YCuSi [#194] by PBEsol, harmonic → lowest non-acoustic phonon frequency at Γ using the PBEsol functional (negative values denote imaginary modes) 71 cm^-1, highest zone-centre vibrational frequency in PBEsol neglecting LO–TO splitting 338 cm^-1, min ωph(q) over cell-doubling q (PBEsol, < 0 if imaginary) 62 cm^-1, largest imaginary phonon frequency from PBEsol (shown as negative, 0 if none) 0 cm^-1, maximum phonon frequency (PBEsol) 355 cm^-1, average phonon frequency (PBEsol) 187 cm^-1
ScIr3B [#221], element: Ir by PBEsol, harmonic → lowest non-acoustic phonon frequency at Γ using the PBEsol functional (negative values denote imaginary modes) 101 cm^-1, highest zone-centre vibrational frequency in PBEsol neglecting LO–TO splitting 647 cm^-1, min ωph(q) over cell-doubling q (PBEsol, < 0 if imaginary) 78 cm^-1, largest imaginary phonon frequency from PBEsol (shown as negative, 0 if none) 0 cm^-1, maximum phonon frequency (PBEsol) 789 cm^-1, average phonon frequency (PBEsol) 254 cm^-1
NaSrN [P4/nmm] by PBEsol, harmonic → lowest non-acoustic phonon frequency at Γ using the PBEsol functional (negative values denote imaginary modes) -14 cm^-1, highest zone-centre vibrational frequency in PBEsol neglecting LO–TO splitting 361 cm^-1, min ωph(q) over cell-doubling q (PBEsol, < 0 if imaginary) -30 cm^-1, largest imaginary phonon frequency from PBEsol (shown as negative, 0 if none) -30 cm^-1, maximum phonon frequency (PBEsol) 410 cm^-1
half-Heusler TaCoSn [F-43m], element: Sn by PBEsol, harmonic → lowest non-acoustic phonon frequency at Γ using the PBEsol functional (negative values denote imaginary modes) 185 cm^-1, highest zone-centre vibrational frequency in PBEsol neglecting LO–TO splitting 263 cm^-1, min ωph(q) over cell-doubling q (PBEsol, < 0 if imaginary) 95 cm^-1, largest imaginary phonon frequency from PBEsol (shown as negative, 0 if none) 0 cm^-1, maximum phonon frequency (PBEsol) 314 cm^-1, average phonon frequency (PBEsol) 185 cm^-1
Zr3Ir3BeP2 [#189] by PBEsol, harmonic → lowest non-acoustic phonon frequency at Γ using the PBEsol functional (negative values denote imaginary modes) 85 cm^-1, highest zone-centre vibrational frequency in PBEsol neglecting LO–TO splitting 493 cm^-1, min ωph(q) over cell-doubling q (PBEsol, < 0 if imaginary) 73 cm^-1, largest imaginary phonon frequency from PBEsol (shown as negative, 0 if none) 0 cm^-1, maximum phonon frequency (PBEsol) 495 cm^-1, average phonon frequency (PBEsol) 228 cm^-1
ZrIrGe [P-62m] by PBEsol, harmonic → lowest non-acoustic phonon frequency at Γ using the PBEsol functional (negative values denote imaginary modes) 101 cm^-1, highest zone-centre vibrational frequency in PBEsol neglecting LO–TO splitting 242 cm^-1, min ωph(q) over cell-doubling q (PBEsol, < 0 if imaginary) -84 cm^-1, largest imaginary phonon frequency from PBEsol (shown as negative, 0 if none) -84 cm^-1, maximum phonon frequency (PBEsol) 251 cm^-1
TcO3 [#221], at: M by PBEsol, harmonic → lowest non-acoustic phonon frequency at Γ using the PBEsol functional (negative values denote imaginary modes) 314 cm^-1, highest zone-centre vibrational frequency in PBEsol neglecting LO–TO splitting 654 cm^-1, min ωph(q) over cell-doubling q (PBEsol, < 0 if imaginary) -26 cm^-1, largest imaginary phonon frequency from PBEsol (shown as negative, 0 if none) -26 cm^-1, maximum phonon frequency (PBEsol) 951 cm^-1, octahedral rotation mode frequency in PBEsol (negative values denote imaginary frequencies) 65 cm^-1
RbAc2CuTeSe3 [#63], element: Rb by PBEsol, harmonic → lowest non-acoustic phonon frequency at Γ using the PBEsol functional (negative values denote imaginary modes) 25 cm^-1, highest zone-centre vibrational frequency in PBEsol neglecting LO–TO splitting 203 cm^-1, min ωph(q) over cell-doubling q (PBEsol, < 0 if imaginary) 16 cm^-1, largest imaginary phonon frequency from PBEsol (shown as negative, 0 if none) 0 cm^-1, maximum phonon frequency (PBEsol) 208 cm^-1, average phonon frequency (PBEsol) 98 cm^-1
ThTc2Si2 [#139], element: Tc by PBEsol, harmonic → lowest non-acoustic phonon frequency at Γ using the PBEsol functional (negative values denote imaginary modes) 93 cm^-1, highest zone-centre vibrational frequency in PBEsol neglecting LO–TO splitting 386 cm^-1, min ωph(q) over cell-doubling q (PBEsol, < 0 if imaginary) 59 cm^-1, largest imaginary phonon frequency from PBEsol (shown as negative, 0 if none) 0 cm^-1, maximum phonon frequency (PBEsol) 393 cm^-1, average phonon frequency (PBEsol) 216 cm^-1
ScNb2B4C [#166] by PBEsol, harmonic → lowest non-acoustic phonon frequency at Γ using the PBEsol functional (negative values denote imaginary modes) 117 cm^-1, highest zone-centre vibrational frequency in PBEsol neglecting LO–TO splitting 827 cm^-1, min ωph(q) over cell-doubling q (PBEsol, < 0 if imaginary) 66 cm^-1, largest imaginary phonon frequency from PBEsol (shown as negative, 0 if none) 0 cm^-1, maximum phonon frequency (PBEsol) 832 cm^-1, average phonon frequency (PBEsol) 477 cm^-1
rutile-type NiF2 by PBEsol, harmonic → lowest non-acoustic phonon frequency at Γ using the PBEsol functional (negative values denote imaginary modes) 69 cm^-1, highest zone-centre vibrational frequency in PBEsol neglecting LO–TO splitting 490 cm^-1, min ωph(q) over cell-doubling q (PBEsol, < 0 if imaginary) 95 cm^-1, largest imaginary phonon frequency from PBEsol (shown as negative, 0 if none) 0 cm^-1, maximum phonon frequency (PBEsol) 500 cm^-1, average phonon frequency (PBEsol) 282 cm^-1
Ca3Y5P4 [#166], element: Ca by PBEsol, harmonic → lowest non-acoustic phonon frequency at Γ using the PBEsol functional (negative values denote imaginary modes) 37 cm^-1, highest zone-centre vibrational frequency in PBEsol neglecting LO–TO splitting 317 cm^-1, min ωph(q) over cell-doubling q (PBEsol, < 0 if imaginary) 11 cm^-1, largest imaginary phonon frequency from PBEsol (shown as negative, 0 if none) 0 cm^-1, maximum phonon frequency (PBEsol) 322 cm^-1, average phonon frequency (PBEsol) 179 cm^-1